Simulation summary

We ran r2SCAN on ordered Mg0.5Cd0.25Zn0.25Te (P3m1) and found that its calculated minimum direct energy gap is 1.651 eV. When GaAl2As3 (I-4m2) (at 3 GPa) is calculated with B1WC, the calculated minimum direct energy gap is 2.209 eV. We ran HSE06 on CdBeSe2 (P-4m2) (ε_biax = -0.5% in the (001) plane) and found that its calculated minimum direct energy gap is 2.494 eV. We ran PBEsol on ordered Hf0.5Ti0.5C (Pmmn) and found that its atomic volume is 11.1 A^3/atom. We ran r2SCAN on CoRhFeSi (F-43m) and found that its total magnetic moment per atom is 1.40 μ_B/atom. We ran MACE-MPA-0 (machine-learned potential) on ordered Ta0.5Nb0.5CoSi (P-4m2) (ε_biax = +1.5% in the (001) plane) and found that its E(ε) − E(0) is 6.279 meV/atom and its ⟨σ_∥⟩ (tension positive) is 4.362 GPa. We ran TASK on 2H-barium nickel trioxide (+3% biaxial strain in (0001), no Poisson relaxation) and found that its calculated E_gap is 1.73 eV. We ran LDA on Li2NaF3 (I4/mmm) and found that its calculated E_gap is 5.27 eV. We ran PBEsol on LaScRhSi2 (I-4m2) and found that its in-plane ρλ product is 20.41 10⁻¹⁶ Ω m², its c-axis resistivity–mean free path product is 28.32 10⁻¹⁶ Ω m² and its Poisson's ratio (Voigt–Reuss–Hill average) is 0.342. When TaVGe (Fmmm) (on the lattice of TaNbGe) is calculated with vdW-DF-C09, the DOS near E_F (about ±0.2 eV) is 0.922 states/eV per atom. We ran PBEsol on Pd2RuCoSi2 (P-4m2) (remark: doubtful: the cell and its end members may not have kept one structure) and found that its formation energy referenced to the P4/nmm phases of CoPdSi and RuPdSi is -5.235 meV/atom. When bismuth orthoniobate (BiNbO4) (Cmc21) is calculated with PBEsol, the lowest optical phonon frequency at Γ (imaginary shown as negative) is -86.82 cm⁻¹, the direction-averaged optical dielectric constant is 6.606 and the polarization-averaged long-wavelength refractive index is 2.570. We ran r²SCAN+rVV10 on CaB2S4 (Cccm) and found that its formation enthalpy is -1.14 eV/atom. We ran PBEsol on BeK2O2 (I4/mmm) and found that its Voigt–Reuss–Hill shear modulus is 14.33 GPa, its modulus of elasticity (Hill average) is 37.86 GPa, its C11 is 52.08 GPa, its C12 is 20.91 GPa and its C13 is 22.35 GPa. When stannic selenide (SnSe2) (R-3m) (under 3 GPa pressure) is calculated with rVV10, the calculated E_gap is 0.00 eV. Experiment gives SnSe2 (P-3m1) at ambient pressure a band gap of 1.0 eV. When IrTiGe (P-6m2) is calculated with r²SCAN+SOC, the formation enthalpy is -0.75 eV/atom.